Computed values

Formula & Space group & Functional & Magnetization M [μB/atom] & experiment \\
\hline
CoAg & P-6m2 & DFT-PBE & 0.84 & - \\
Mg15Eu4Cu4Al & Cmmm, no. 65 & PBE+U & 1.22 & - \\
CoCr2O4 & F-43m & SCAN & 0.86 & CoCr2O4 (spinel, Fd-3m): saturation moment per atom = 0.0257 μB (4 K) \\
LiFeMnO4 & Imma, no. 74 & DFT-r2SCAN & 0.29 & - \\